WSi₂, (3 3 -2) surface, C11b structure, unreconstructed, vicinal to (110), lowest-energy edge termination in PBEsol at midway chemical potentials, whose least coordinated atom is Si with 5 neighbours, with 1 more Si atom per period than the crystal and its terraces would have / RPBE on rescaled PBEsol geometries (remark: not checked against measurements) / E_surf (chemical potentials midway between the pure elements' limits) 2.06 J/m2
reaction Al(CH₃CH(CH₂)CH₃)* → Al* + CH₃CH(CH₂)CH₃* on Al/Sc-terminated Al₃Sc(111) / optB88-vdW//rev-vdW-DF2 (remark: this method puts whole depositions too far uphill) / reaction energy for separately adsorbed reactants and products 0.32 eV
a-InGaZnO₄, In atom (neighbours O at 2.08, 2.10, 2.16, 2.20 and 2.25 Å; nearest metal Ga at 2.92 Å; 5.0 Å from the defect) at an O vacancy (charge +1; the missing O was bonded to 3 In; nearest metals In at 1.9 Å, In at 2.0 Å, In at 2.2 Å, Zn at 3.1 Å and In at 3.2 Å) / HSE06 on r2SCAN geometries (remark: not checked against measurements; a learned potential made the glass; it may ionize in a larger cell; this method's Ga and In couplings were 30 to 70% too small in two measured radicals; the isotropic part lacks core polarization; this form is never the stable one in HSE06) / ¹¹⁵In isotropic hyperfine coupling constant 119 MHz / weakest principal hyperfine coupling to the indium-115 nucleus 117 MHz / A_mid(¹¹⁵In) (hyperfine principal value of intermediate magnitude) 118 MHz / ¹¹⁵In HFCC (largest-magnitude principal component) 123 MHz
diamond cubic Si [Fd-3m], interstitial O next to interstitial O, charge 0, Cs symmetry, local vibrational mode: the 2nd highest of 4, an asymmetric Si-O-Si stretch / r²SCAN / proportion of the vibrational mode's kinetic energy carried by the other atom of the defect's O pair 0.74 / kinetic energy fraction of the mode localized on a Si neighbor at 1.62 Å from the defect O 0.15 / kinetic energy fraction of the mode localized on a Si neighbor at 1.65 Å from the defect O 0.08 / mode kinetic energy fraction on one of the two defect O atoms 0.02 / vibration angle from a ⟨111⟩ direction for the other defect O atom 0 deg